Computed values

Q: What does r²SCAN give for a neutral Al-on-Nb antisite in AlNbO4 (space group I-4m2) (30-atom cell, from the pure elements)?
A: The formation enthalpy is 3.4 eV.

Task: estimate the GGA-PBEsol result for a neutral Pb monovacancy (V_Pb) (site 1 of 3) in Pb3GeSi3C5 (space group P3m1, #156) (36-atom cell, chemical potentials of the pure elements) (remark: doubtful: it includes the strain energy of another functional's geometry).
Answer: formation enthalpy 4.7 eV

Task: estimate the PET-MAD-S 1.6 (machine-learned potential) result for a neutral Ta vacancy in WC-type TaC (space group P-6m2) (36-atom cell, Ta-rich).
Answer: formation enthalpy 3.8 eV

Task: estimate the LDA result for a neutral Si monovacancy (V_Si) (site 5 of 5) in SnCSi14 (space group P-42m, #111) (32-atom cell, chemical potentials of the pure elements) (remark: doubtful: it includes the strain energy of another functional's geometry).
Answer: formation enthalpy 2.2 eV